DFT results

According to r²SCAN, orthorhombic Hf2 N2 S1 (Immm) (absolute temperature 600 K) has a median speed (heat carriers along the worst direction) of 2.0 km/s and a median lifetime (heat carriers along the worst direction) of 23 ps.